Simulation summary

At the HSE06 with spin-orbit coupling level, NaLiAgSb in F-43m shows an excess of the least direct gap over the band gap by HSE06 with spin-orbit coupling of 0.00 eV and a narrowing of HSE06's band gap by spin-orbit coupling of 0.20 eV. According to HSE06 with spin-orbit coupling, NaLuTe2 in R-3m, #166 has an excess of the least direct gap over the band gap by HSE06 with spin-orbit coupling of 1.26 eV and a narrowing of HSE06's band gap by spin-orbit coupling of 0.35 eV. According to HSE06 with spin-orbit coupling, Rb2TiTeS2 in Cmcm, #63 has an excess of the least direct gap over the band gap by HSE06 with spin-orbit coupling of 0.00 eV and a narrowing of HSE06's band gap by spin-orbit coupling of 0.04 eV. At the HSE06 with spin-orbit coupling level, matlockite-type BiOBr shows an excess of the least direct gap over the band gap by HSE06 with spin-orbit coupling of 0.20 eV and a narrowing of HSE06's band gap by spin-orbit coupling of 0.36 eV. At the HSE06 with spin-orbit coupling level, cubic PbHfO3 in Pm-3m, #221 shows an excess of the least direct gap over the band gap by HSE06 with spin-orbit coupling of 0.00 eV and a narrowing of HSE06's band gap by spin-orbit coupling of 0.38 eV. At the HSE06 with spin-orbit coupling level, Cs3AuC4 in R-3m, #166 shows an excess of the least direct gap over the band gap by HSE06 with spin-orbit coupling of 0.02 eV and a narrowing of HSE06's band gap by spin-orbit coupling of 0.07 eV. According to HSE06 with spin-orbit coupling, Li4CdSn2S7 in Cc, #9 has an excess of the least direct gap over the band gap by HSE06 with spin-orbit coupling of 0.00 eV and a narrowing of HSE06's band gap by spin-orbit coupling of 0.02 eV. At the HSE06 with spin-orbit coupling level, Ba2ZnN2 in I4/mmm, #139 shows an excess of the least direct gap over the band gap by HSE06 with spin-orbit coupling of 0.11 eV and a narrowing of HSE06's band gap by spin-orbit coupling of 0.07 eV. According to HSE06 with spin-orbit coupling, SnP2Se6 in R3, #146 has an excess of the least direct gap over the band gap by HSE06 with spin-orbit coupling of 0.15 eV and a narrowing of HSE06's band gap by spin-orbit coupling of 0.02 eV. According to HSE06 with spin-orbit coupling, PbAl2Te4 in I422 has an excess of the least direct gap over the band gap by HSE06 with spin-orbit coupling of 0.09 eV and a narrowing of HSE06's band gap by spin-orbit coupling of 0.82 eV. According to HSE06 with spin-orbit coupling, TlCu2GaSe4 in I-4, #82 has an excess of the least direct gap over the band gap by HSE06 with spin-orbit coupling of 0.00 eV and a narrowing of HSE06's band gap by spin-orbit coupling of 0.08 eV. According to HSE06 with spin-orbit coupling, TiIrP in F-43m, #216 has an excess of the least direct gap over the band gap by HSE06 with spin-orbit coupling of 0.31 eV and a narrowing of HSE06's band gap by spin-orbit coupling of 0.13 eV.